Q: What does r²SCAN+rVV10 give for a surface N atom (bonded to 2 Si, and to Al of the adsorbate; 0.3 Å below the adsorbate-free surface's top heavy atom) beside intact adsorbed AlCl3 on bare β-Si3N4(0001) (coverage 0.67 per nm²) (remark: the surface is metastable, as it has a lower form; at best metastable, as a reacted form is lower)?
A: The length of the shortest nitrogen–silicon bond is 1.69 Å, the distance from N to its farthest bonded Si neighbor is 1.72 Å and the r(N_surf–Al_ads) is 1.79 Å.